Calculated properties

[HSE06] interstitial H near the interface of orthorhombic Hf0.5Zr0.5O2(100) on amorphous SiO2, 4.0 Å into the orthorhombic Hf0.5Zr0.5O2 from interface 2, bonded to 1 O at charge +1, bonded to 2 Hf + 1 Zr at charge -1 (remark: one site in one model; shallow levels aren't counted): favoured charge state with the Fermi level at the valence band edge of orthorhombic Hf0.5Zr0.5O2 = 1 e, thermodynamically stable charge state at EF = E_CBM of orthorhombic Hf0.5Zr0.5O2 = -1 e